Calculated properties

Formula, Space group, Functional, Result
monoclinic CaPtH₃, "C2/c, #15", HSE06 hybrid DFT, calculated band-gap energy 2.13 eV
rhombohedral PaOCl, "R3̄m, #166", HSE06 hybrid DFT, magnitude of the largest Pa magnetic moment within atomic spheres 0.79 Bohr magnetons
monoclinic Ni₈Al₂Sb, "C2/m, #12", r2SCAN meta-GGA, Ni 3d partial density of states at the Fermi level per eV per Ni atom 0.87; Al 3p partial density of states at the Fermi level per eV per Al atom 0.28; Sb 5s partial density of states at the Fermi level per eV per Sb atom 0.088; Sb 5p partial density of states at the Fermi level per eV per Sb atom 0.30
trigonal EuTc₂O₈, "P3̄m1, #164", r2SCAN+U, mean Eu spin magnetic moment including the spin polarization it induces 6.99 Bohr magnetons
rhombohedral Na₂TlPuF₆, "R3, #146", r2SCAN meta-GGA, magnitude of m_s(Pu) with SOC 4.21 Bohr magnetons; net spin moment with SOC 4.86 μB per formula unit
rhombohedral La₂Mg₁₅Al₂, "R3̄m, #166", r2SCAN meta-GGA, real relative permittivity (n² − k²) at 633 nm -22; ε″(633 nm) 24
monoclinic Na₂Li₂ZnTeO₆, "C2, #5", r2SCAN meta-GGA, Zn 3d orbital occupancy per atom 9.9; band center ε_3d − E_VBM of occupied Zn states -4.09 eV; Te 5s orbital occupancy per atom 0.7; band center ε_5s − E_VBM of occupied Te states -9.02 eV; Te 5p orbital occupancy per atom 1.3; band center ε_5p − E_VBM of occupied Te states -5.10 eV
trigonal K₂CeAs₂O₆, "P3̄m1, #164", r2SCAN meta-GGA, average Bader charge of K 0.85 e; average Bader charge of Ce 2.44 e; average Bader charge of As 1.72 e; average Bader charge of O -1.26 e